crystal & space group & system & functional & result & measured \\
\hline
Ag2ZnSiSSe3 & Cm & -1.2% biaxial strain in the (001) plane & DFT (r2SCAN) & electron effective mass m* 0.16 m0 & - \\
La2Ni4GaSi3 & P-4m2 & - & DFT (PBEsol) & heat of formation -0.78 eV per atom & - \\
Sc4InSnC2 & P-6m2 & on the lattice of Ti4InSnC2 & GAM & DOS near E_F (about ±0.2 eV) 0.476 states/eV per atom & - \\
Ti3Sb & Cmcm & - & r²SCAN+rVV10 & heat of formation -0.43 eV per atom & - \\
Zr2Hf2Ge3 & C2/m & same cell size and shape as Zr2Ti2Ge3 & DFT (r2SCAN) & ⟨d_NN⟩ 2.585 angstrom; mean distance d_avg of the 4 nearest atoms from the Hf site 2.601 angstrom & - \\
Cs2FeBrF6 & I4/mmm & spin-restricted & rSCAN & calculated energy band gap 0.00 eV & - \\
NiCu9 & Cm & uniaxial strain ∥ [001]: -2% & MEAM (force field) & cell volume per atom 11.7 Å³ per atom & - \\
SiO2 & P6222 & +1.6% uniaxial strain along [0001], other dimensions held & HSE06@PBE & calculated energy band gap 7.44 eV & unstrained SiO2 (amorphous, fused silica): band gap = 9.0 eV (298 K) \\
La2LiAuIn4 & Amm2 & - & PET-OMat-S (machine-learned potential) & cell volume per atom 25.4 Å³ per atom & - \\
CaMnPH & P6_3mc & same cell size and shape as CaCdPH & DFT (PBEsol) & magnetic moment per atom 1.18 μ_B/atom & - \\
Ni4B & R-3m & - & SevenNet-0 (machine-learned potential) & cell volume per atom 10.3 Å³ per atom & - \\
RuO4 & C2/c & P = 2 GPa & rev-vdW-DF2 & calculated lowest direct bandgap 2.291 eV & - \\
Mg3S2Te & P6_3mc & - & DFT (PBEsol) & C13 36.05 GPa; C33 64.90 GPa; C44 12.92 GPa; Poisson's ratio from the Hill-averaged bulk and shear moduli 0.362; longitudinal wave velocity of the polycrystalline aggregate 4.858 km/s; polycrystalline transverse sound velocity 2.258 km/s & - \\
NbPt & P4/nmm & - & MS-B86bl & cell volume per atom 16.6 Å³ per atom & - \\
Pb2Cd2S3Te & R3m & - & hybrid DFT (HSE06) & calculated lowest direct bandgap 1.717 eV & - \\
AgGa2S3I & Cm & - & DFT (r2SCAN) & electron effective mass m* 0.24 m0 & - \\